Simulation summary

HfZrSe$_{2}$Te$_{2}$ (#164) | HSE06 (remark: doubtful) | calculated band gap E$_{g}$ 0.28 eV
GeBiSbTe4, two-dimensional crystal, under an in-plane biaxial strain of +1.2% | r2SCAN | calculated band gap E$_{g}$ 0.43 eV
Ca$_{2}$MgAsN (#123) | r2SCAN+SOC | calculated band gap E$_{g}$ 0.00 eV
Co$_{9}$AgCu$_{2}$ (#2), P-1 order with 50% unlike pairs | HSE06 | calculated band gap E$_{g}$ 0.00 eV
V2Sn3S6Se4 (P3m1), +3% uniaxial strain along [11-20] | HSE06+D3(BJ) | calculated band gap E$_{g}$ 0.00 eV
M'-type lutetium tantalate, +1.5% biaxial strain in the (010) plane | r2SCAN | calculated band gap E$_{g}$ 4.49 eV
Na$_{2}$ScBiSe$_{2}$S$_{2}$ (#10), +1.5% biaxial strain in the (001) plane | r2SCAN | calculated band gap E$_{g}$ 1.98 eV
YNi$_{2}$C$_{2}$ (#70) | HSE06 | calculated band gap E$_{g}$ 0.00 eV
NbRu$_{2}$Al (#123) | LDA | calculated band gap E$_{g}$ 0.00 eV
Ga4AlAsP4 (Imm2), +4.5% shear strain between [100] and [010] | r2SCAN | calculated band gap E$_{g}$ 1.51 eV
Sc$_{2}$Te$_{3}$ (scandium(III) telluride) (#70), +1.2% shear strain between [100] and [001] | r2SCAN | calculated band gap E$_{g}$ 0.35 eV
CsSnSbBr$_{6}$ (#149) | vdW-DF-cx | calculated band gap E$_{g}$ 2.39 eV
Pb4H6Cl10Si4 (P-1) | rVV10 | calculated band gap E$_{g}$ 1.86 eV
Ti$_{6}$C$_{5}$S (#12) | mBEEF | calculated band gap E$_{g}$ 0.00 eV
K$_{2}$TeO$_{2}$F$_{4}$ (#87) | HLE16 | calculated band gap E$_{g}$ 3.57 eV
C8H18N2Se4 (C2/m), on the lattice of C8H18N2S4 | rVV10 | calculated band gap E$_{g}$ 1.11 eV